tetragonal IrMnPdTi (P4₂/mmc) / DFT-r2SCAN / elastic constant C13 169.2 GPa / elastic constant C33 278.4 GPa / elastic constant C44 106.8 GPa / largest spin moment on one atom 3.935 μB / Poisson's ratio (Hill average) 0.311 / longitudinal speed of sound in a polycrystal 5.191 km/s
TaPtNi2 (P4/mmm) / HSE12s / elastic constant C13 220.0 GPa / elastic constant C33 296.2 GPa / elastic constant C44 146.6 GPa / Poisson's ratio (Hill average) 0.339 / longitudinal speed of sound in a polycrystal 4.949 km/s / transverse speed of sound in a polycrystal 2.441 km/s
tetragonal AlCCo₂Ru (P4/mmm) / DFT-PBEsol / elastic constant C13 128.0 GPa / elastic constant C33 574.9 GPa / elastic constant C44 113.9 GPa / largest spin moment on one atom 0.421 μB / magnetocrystalline anisotropy (positive for an easy axis) 0.000 meV/atom / magnetocrystalline anisotropy per volume (positive for an easy axis) 0.001 MJ/m³
tetragonal FeNi₃ (I4/mmm), same cell size and shape as Ni₃Al / DFT-PBEsol / elastic constant C13 171.1 GPa / elastic constant C33 259.0 GPa / elastic constant C44 146.0 GPa / largest spin moment on one atom 2.828 μB / Poisson's ratio (Hill average) 0.294 / longitudinal speed of sound in a polycrystal 5.956 km/s; vs observed: unstrained FeNi3 (phase not stated): ordered moment 2.97 μB (for Fe, ordered alloy, order about 0.9 assumed, neutron diffraction)
tetragonal LaMnPb₂Ti (I-4m2) / DFT-r2SCAN (remark: not the ground state; doubtful) / elastic constant C13 50.95 GPa / elastic constant C33 97.57 GPa / elastic constant C44 9.68 GPa / largest spin moment on one atom 4.089 μB / orbital moment of the most magnetic element 0.024 μB / Poisson's ratio (Hill average) 0.379
tetragonal Ag₂HfMgSe₄ (I-4) / BEEF-vdW / elastic constant C13 36.23 GPa / elastic constant C33 49.93 GPa / elastic constant C44 13.01 GPa / Poisson's ratio (Hill average) 0.384 / longitudinal speed of sound in a polycrystal 3.188 km/s / transverse speed of sound in a polycrystal 1.385 km/s
hexagonal CuEu (P6₃/mmc) / DFT-r2SCAN / elastic constant C13 12.40 GPa / elastic constant C33 34.95 GPa / elastic constant C44 11.11 GPa / largest spin moment on one atom 6.996 μB / Poisson's ratio (Hill average) 0.281 / longitudinal speed of sound in a polycrystal 2.665 km/s
MgSnH6 (P312) / DFT-r2SCAN / elastic constant C13 17.67 GPa / elastic constant C33 86.06 GPa / elastic constant C44 33.04 GPa / Poisson's ratio (Hill average) 0.193 / longitudinal speed of sound in a polycrystal 4.889 km/s / transverse speed of sound in a polycrystal 3.016 km/s
tetragonal As₄Ge₂HgMg (I-4) / DFT-r2SCAN / elastic constant C13 48.61 GPa / elastic constant C33 80.84 GPa / elastic constant C44 41.43 GPa / Poisson's ratio (Hill average) 0.288 / longitudinal speed of sound in a polycrystal 4.275 km/s / transverse speed of sound in a polycrystal 2.334 km/s
hexagonal PtS₂ (P6₃mc) / DFT (LDA) / elastic constant C13 34.99 GPa / elastic constant C33 58.61 GPa / elastic constant C44 23.36 GPa / Poisson's ratio (Hill average) 0.278
tetragonal Hg₂Mg₂Te₅Zn (I-4m2) / DFT-PBEsol / elastic constant C13 34.89 GPa / elastic constant C33 51.66 GPa / elastic constant C44 18.78 GPa / Poisson's ratio (Hill average) 0.345 / longitudinal speed of sound in a polycrystal 3.193 km/s / transverse speed of sound in a polycrystal 1.552 km/s
tetragonal Mg₂P₂Sr (I4/mmm) / DFT-PBEsol / elastic constant C13 23.65 GPa / elastic constant C33 81.79 GPa / elastic constant C44 1.83 GPa / Poisson's ratio (Hill average) 0.365
MgTaCo6 (P4/mmm) / DFT-r2SCAN / elastic constant C13 144.6 GPa / elastic constant C33 236.3 GPa / elastic constant C44 133.2 GPa / largest spin moment on one atom 1.611 μB / Poisson's ratio (Hill average) 0.314 / longitudinal speed of sound in a polycrystal 5.429 km/s
hexagonal BaKSb (P-62m) / N12 / elastic constant C13 12.69 GPa / elastic constant C33 40.47 GPa / elastic constant C44 13.38 GPa / Poisson's ratio (Hill average) 0.262 / longitudinal speed of sound in a polycrystal 3.004 km/s / transverse speed of sound in a polycrystal 1.707 km/s
tetragonal NbTlZn₂ (P4/mmm) / DFT-PBEsol / elastic constant C13 79.88 GPa / elastic constant C33 191.3 GPa / elastic constant C44 72.29 GPa / Poisson's ratio (Hill average) 0.273 / longitudinal speed of sound in a polycrystal 4.495 km/s / transverse speed of sound in a polycrystal 2.512 km/s
hexagonal TaZn₃ (P-6m2) / DFT-PBEsol / elastic constant C13 72.71 GPa / elastic constant C33 223.4 GPa / elastic constant C44 62.57 GPa / Poisson's ratio (Hill average) 0.354 / longitudinal speed of sound in a polycrystal 4.106 km/s / transverse speed of sound in a polycrystal 1.952 km/s